Calculated properties

According to MACE-MPA-0 (machine-learned potential), HfTiO4 (C2/m) has an average volume per atom of 13 A^3/atom.